| Formula | Symmetry | Theory | Volume [Å³/atom] |
|---|---|---|---|
| Cr2W2O9 | R-3c | r²SCAN | 10.5 |
| Ir₁₂MnMo₃ | P6̄m2 | r²SCAN | 14.3 |